When SrMg₂Sb₂(0001) [P-3m1] deposited on Ba₂SnO₄(001) [I4/mmm] is calculated with r2SCAN+rVV10, the interface separation energy is 1.01 J/m^2, the smallest cross-interface atomic separation is 1.96 Å and the interface dipole (ID) is 2.69 eV. We ran r2SCAN+rVV10 on PtSb(10-10) [P6₃/mmc] deposited on LiCoO₂(10-14) [R-3m] (remark: this method failed a lab check: work of separation) and found that its interface separation energy is 0.72 J/m^2. When Pnnm FeSe2(101) on F-43m AlAs(110) is calculated with r2SCAN+rVV10, the interface separation energy is 0.80 J/m^2, the smallest cross-interface atomic separation is 2.44 Å and the interface dipole (ID) is -0.02 eV. When AuBr(001) [P4₂/ncm] deposited on InSe(0001) [P-6m2] is calculated with r2SCAN+rVV10, the interface separation energy is 0.19 J/m^2, the smallest cross-interface atomic separation is 3.41 Å and the interface dipole (ID) is -0.02 eV. When Nb₃Te₄(10-10) [P6₃/m] deposited on InGaP₂(001) [P-4m2] [zincblende (100)] is calculated with r2SCAN+rVV10 (remark: this method failed a lab check: work of separation), the interface separation energy is 1.04 J/m^2. We ran r2SCAN+rVV10 on WN(10-10) [P-6m2] deposited on GeF₂(011) [P2₁2₁2₁] (remark: this method failed a lab check: work of separation) and found that its interface separation energy is 0.30 J/m^2. We ran r2SCAN+rVV10 on CaGeN₂(110) [I-42d] deposited on Al₂O₃(11-23) [R-3c] and found that its interface separation energy is 2.01 J/m^2, its smallest cross-interface atomic separation is 1.81 Å and its interface dipole (ID) is -0.74 eV. When Zr₃Te(110) [I-4] deposited on BaAgP(11-20) [P6₃/mmc] is calculated with r2SCAN+rVV10 (remark: this method failed a lab check: work of separation), the interface separation energy is 2.32 J/m^2. We ran r2SCAN+rVV10 on P63/mmc Co(0001) on R-3m AgScO2(0001) (remark: this method failed a lab check: work of separation) and found that its interface separation energy is 1.93 J/m^2. When RbHgF₃(110) [Pm-3m] deposited on AgInTe₂(110) [I-42d] is calculated with r2SCAN+rVV10, the interface separation energy is 1.02 J/m^2, the smallest cross-interface atomic separation is 2.06 Å and the interface dipole (ID) is 0.13 eV. We ran r2SCAN+rVV10 on ZrSiS(001) [P4/nmm] deposited on GeSe(001) [Pnma] (remark: this method failed a lab check: work of separation) and found that its interface separation energy is 0.33 J/m^2. We ran r2SCAN+rVV10 on C2/m TaSb2(001) on P-4m2 AlInAs2(100) [zincblende (110)] (remark: this method failed a lab check: work of separation) and found that its interface separation energy is 1.84 J/m^2.